Compound & Symmetry & Case & Functional & Remark & Result \\
\hline
SiO$_2$(101) (α-cristobalite, 4.9 single silanols/nm²) & - & band of the Si-O stretch of OH bonded to Si (mixed with the motion of the slab's own bonds; bend of OH bonded to Si; the higher in wavenumber of 2 such; one mode per cell) at the reacting site after the step O-H* + SiPh(OMe)3 → O-SiPh(OMe)2* + MeOH, 1.6 nm² per periodic cell & DFT (PBEsol) & not checked against measurements; the product may have lower forms & infrared intensity (per cell, field normal to the surface) 12 km/mol \\
Li/V co-substituted AlN in the layered hexagonal phase, kept flat, with cation-site fractions of 4.17% and 4.17%, respectively & - & relaxed lattice parameters and positions (zero stress), one Al$_{44}$Li$_2$V$_2$N$_{48}$ SQS, no configurational averaging & HSE06 on r2SCAN+rVV10 geometries & not checked against measurements & highest filled level relative to the wurtzite phase's (aligned at the anions) 0.55 eV; lowest empty level relative to the wurtzite phase's (aligned at the anions) -0.25 eV \\
beta-Si$_3$N$_4$ (0001) with 6.0 OH and 6.0 NH groups per nm² & - & reaction O-[C3H9Si]* + MoO2Cl2 → O-MoOCl2(O[C3H9Si])* at a full inhibitor layer of (dimethylamino)trimethylsilane (bound by SiMe3(NMe2) + H* → SiC3H9* + C2H7N; 2.0 per nm²), less one molecule per cell,, in-plane cell area 1.50 nm² & r2SCAN+rVV10 & an unconfirmed saddle; the slab has a lower form & Bader charge of the reacting Si atom at the transition state 3.00 e; Bader charge of the reacting Mo atom at the transition state 2.55 e \\
clean W(110) & - & reaction [C2H3O2]* + Hf(NEtMe)4 → NEtMe* + [C2H3O2]Hf(NEtMe)3* (Hf(NEtMe)4 = tetrakis(ethylmethylamido)hafnium) at a full inhibitor layer of acetic acid (bound by AcOH → C2H3O2* + ½ H2; 7.4 per nm²), less one molecule per cell,, 1.48 nm² supercell, gas pressure 10 Pa & transition-state theory on r2SCAN+rVV10 & not checked against measurements; from a constrained structure, not a true saddle; with estimated vibrations & log10 of the prefactor of the reaction from the adsorbed state in s⁻¹ (250 °C) 9.4; log10 of the rate constant of the reaction from the adsorbed state in s⁻¹ (250 °C) -29.0 \\
Ca-V co-doped wurtzite AlN with 33.3% Ca and 16.7% V on the cation sites & - & relaxed lattice parameters and positions (zero stress), one Al$_{24}$Ca$_{16}$V$_8$N$_{48}$ SQS, no configurational averaging & r2SCAN+rVV10 & - & mean Born effective charge of Al (perpendicular to c) 2.73 e; mean Born effective charge of Al (along c) 2.71 e; mean Born effective charge of V (perpendicular to c) 3.37 e; mean Born effective charge of V (along c) 3.17 e; mean Born effective charge of Ca (perpendicular to c) 2.25 e; mean Born effective charge of Ca (along c) 2.30 e \\
gas-phase F-loss channel [ZrF$_4$]⁺ → [ZrF$_3$]⁺ + F & - & - & ωB97M-V//ωB97X-D3(BJ) & not checked against measurements & dissociation energy at 0 K 0.79 eV \\
Ir single atom on free-standing 1H-phase MoS$_2$ monolayer with one Re dopant occupying one Mo site & - & at the energy maximum along the penetration reaction coordinate & r2SCAN+rVV10 & - & shortest Ir-Mo distance 2.58 Å; deformation energy of the sheet 6.77 eV \\
amorphous mixed oxide of indium, gallium and zinc in the atomic proportions 3:1:2 & - & In atom (neighbours O at 2.02, 2.15, 2.23 and 2.45 Å; nearest metal In at 3.21 Å; 1.73 Å from the defect) with the most spin in its sphere at an O vacancy (charge +1; the missing O was bonded to 2 In, 1 Ga and 1 Zn; nearest metals In at 1.7 Å, In at 1.9 Å, Ga at 2.2 Å, Zn at 3.0 Å and Ga at 3.4 Å) & DFT (r2SCAN) & a learned potential made the glass; it may ionize in a larger cell; this form is never the stable one in HSE06 & net s spin on the atom (in its PAW sphere) 0.099 electrons; net p spin on the atom (in its PAW sphere) 0.064 electrons; net d spin on the atom (in its PAW sphere) 0.007 electrons \\
reaction MoO2(acac)2(g) + chd(g) → Mo(s) + C6H6(g) + 4 CH3CHO(g) + 2 CO(g) & - & acac: acetylacetonate, chd: 1,3-cyclohexadiene & optB88-vdW//rev-vdW-DF2 & this method missed its lab check, putting depositions too far uphill & electronic reaction energy 5.36 eV; reaction free energy with each gas at 1 bar (200 °C) 0.96 eV; reaction free energy with each gas at 1 bar (300 °C) 0.13 eV; reaction free energy with each gas at 1 bar (400 °C) -0.69 eV \\
the gas-phase dissociative ionization e⁻ + Ir(NO) → Ir + NO⁺ + 2 e⁻ & - & - & PBE0-D3(BJ)//ωB97X-D3(BJ) & not checked against measurements; includes a large, rough spin-orbit shift & thermochemical threshold energy at 0 K 12.23 eV \\
hexagonal GaN & No. 186 & B4 structure, compression ∥ [0001], uniaxial stress state & DFT (r2SCAN) & - & transverse strain (perpendicular to the load and to [2-1-10], at 0.8% compressive strain) 0.2 %; transverse strain (perpendicular to the load and to [2-1-10], at 2% compressive strain) 0.4 %; transverse strain (perpendicular to the load and to [2-1-10], at 4% compressive strain) 0.9 %; transverse strain (perpendicular to the load and to [2-1-10], at 6% compressive strain) 1.4 %; transverse strain (perpendicular to the load and to [2-1-10], at 8% compressive strain) 2.0 %; transverse strain (perpendicular to the load and to [2-1-10], at 10% compressive strain) 2.6 % \\
gaseous Si(CH3)2(N(CH3)2)(OCH3) & - & - & ωB97X-D3(BJ) & - & dipole moment 1.32 D \\
amorphous HfO2 with 6.7 OH per nm² & - & reaction HfCp2Cl2 → Hf(C5H5)2Cl* + Cl* (HfCp2Cl2 = dichlorobis(cyclopentadienyl)hafnium), 1.19 nm² cell & optB88-vdW//r2SCAN+rVV10 & r2SCAN+rVV10 missed its lab check on barriers; a lower path may exist; one patch of a glass that a learned potential made & activation barrier (from the adsorbed state) 0.70 eV; transition-state energy (relative to the separated reactants) -0.80 eV \\
the gas-phase oxidative addition MoBr4 + NH3 → MoH(NH2)Br4 & - & - & PBE0-D3(BJ)//ωB97X-D3(BJ) & the same calculation in ωB97M-V missed its lab check on activation energies & activation enthalpy at 298 K (from separated reactants, singlet path) 155.4 kJ/mol \\
hexagonal La$_2$O$_3$ & - & N replacing O (NO), charge 0, spin 1/2, on the O site with 6 La at a mean 2.73 Å, about D3d symmetry, nucleus: La with 6 O at 2.35 to 2.73 Å and 1 N at 2.76 Å, 2.76 Å from the atom with the most spin, mean of 6 alike & r2SCAN on HSE06 geometries & the isotropic part lacks core polarization & isotropic ¹³⁹La hyperfine coupling a 5.99 MHz; axial ¹³⁹La hyperfine coupling b (A∥ = a + 2b) 10.4 MHz \\
short-circuited SrMoO$_3$(001)/wurtzite Al$_{0.67}$Sc$_{0.33}$N(0001)/SrMoO$_3$(001) capacitor with SrO-terminated electrodes & - & 8 cation planes thick, ordered alloy with zigzag chains of the rarer cation, cubic perovskite SrMoO3 strained to fit the film, abrupt single-domain model & LDA on r2SCAN+rVV10 geometries & the same calculation in r2SCAN+rVV10 missed its lab check; an electrode reconstructed; sensitive to spin; carriers spilled into the film in r2SCAN+rVV10, so barriers and fields reflect a pinned band edge, not the interface; includes any change in the interface's bonding & change in the electron barrier on polarization switching (pointing away from the electrode minus toward it) 2.36 eV \\
cubic AlNi & No. 221 & S$_\text{i}$ migration, H$_2$S and H$_2$ partial pressures of 1 bar each, dilute-solution approximation, compound formation neglected & r2SCAN + harmonic transition-state theory & not checked against measurements; the small cell strains the saddle, raising its energy & log10 of the permeability in atoms/(m s) (100 °C) -45.5; log10 of the permeability in atoms/(m s) (400 °C) -16.4; log10 of the permeability in atoms/(m s) (800 °C) -2.7 \\
bare Cu(111) & - & HfCl4 adsorbed on a full inhibitor layer of HCOOH (bound by HCOOH → CHO2* + ½ H2; 6.7 per nm²), 1.48 nm² cell & r2SCAN+rVV10 & not checked against measurements; the inhibitors move aside, over an unknown barrier & molecular adsorption energy (negative if bound) -1.77 eV \\
CHCCHC(a) → CCHC(a) + CH(a) on the nickel (111) surface & - & - & rev-vdW-DF2 & not checked against measurements & reaction energy (each species adsorbed separately) 0.42 eV \\
(Mg, Sn)-codoped AlN in the rocksalt structure (4.17% and 4.17% of cation sites, respectively) & - & relaxed lattice parameters and positions (zero stress), one Al$_{44}$Mg$_2$Sn$_2$N$_{48}$ SQS, no configurational averaging & r2SCAN+rVV10 & the same calculation in HSE06 missed its lab check & computed band gap (counting any defect levels) 4.29 eV \\
bond scission in a free RhF(CO)$_3$ molecule to form RhF(CO)$_2$ and CO & - & - & PBE0-D3(BJ)//ωB97X-D3(BJ) & not checked against measurements & bond dissociation energy at 0 K 1.29 eV \\
gaseous AlCl(NH3)⁻ & - & doublet, in loosely held pieces, anion of: amminechloroaluminium & ωB97X-D3(BJ) & the ion is at best metastable & Hirshfeld charge on the Al atom -0.51 e; Hirshfeld charge on the Cl atom -0.43 e; Hirshfeld spin population on the Al atom 0.89; Hirshfeld spin population on the Cl atom 0.07 \\
the reaction SiF2I* → SiFI* + F* on Si-terminated IrSi(011) (axes b < a < c) & - & - & harmonic transition-state theory on rev-vdW-DF2 & this method missed its lab check on barriers & log10 of the forward rate constant in s⁻¹ (200 °C) 8.2; log10 of the forward rate constant in s⁻¹ (300 °C) 9.0; log10 of the forward rate constant in s⁻¹ (400 °C) 9.5; log10 of the backward rate constant in s⁻¹ (300 °C, per site at unit coverages) 4.5 \\
interstitial O in amorphous In-Zn oxide (In:Zn = 5:1) & - & at a site where it rests at charge 0 as a peroxide ion, with O bonded to In at 2.13 Å, In at 2.21 Å, and O bonded to In at 2.14 Å, In at 2.33 Å, In at 2.63 Å, Fermi level at the conduction band minimum, against ½O2 & DFT (r2SCAN) & a learned potential made the glass; not checked against measurements, and a related check on crystals missed; a single hole may be bound too weakly; one site in one model & formation energy (charge -1) 0.79 eV \\